When La5IrS4 [No. 87] is calculated with r2SCAN meta-GGA, the atomic volume is 26.2 Å^3/atom.
When Pb2Se3 [P-3m1] is calculated with rev-vdW-DF2, the atomic volume is 28.0 Å^3/atom.
We ran r2SCAN meta-GGA on the (001) surface of Sc4Ga2O [I4/mmm] and found that its surface energy γ is 0.97 J m-2.
We ran Boltzmann equation in the hybrid HSE06, with In's mass set to 45 on In2Si2O7 [No. 12] (temperature: 300, grain: 20, mass of: In, mass: 45.0) and found that its wave-like tunneling fraction of κL at 300 K from the HSE06 Boltzmann transport equation with one element's atomic mass altered is 4.03 %, its proportion of heat-carrying phonon scattering due to 4-phonon interactions at 300 K (Peierls-Boltzmann equation, HSE06 hybrid functional, one element assigned a different mass) is 11.7 %, its median mean free path for heat conduction at 300 K from the phonon Boltzmann equation with HSE06 and a modified mass for one element is 50.0 nm, its κ_lat(300 K) along the a axis from the BTE with HSE06 force constants and mass substitution on one element is 9.74 W/mK, its b-axis lattice thermal conductivity κ_lat at 300 K with mass substitution on one element (HSE06, phonon BTE) is 10.23 W/mK and its lattice thermal conductivity along the c axis at 300 K (BTE, HSE06) with the atomic mass of one element altered is 12.52 W/mK.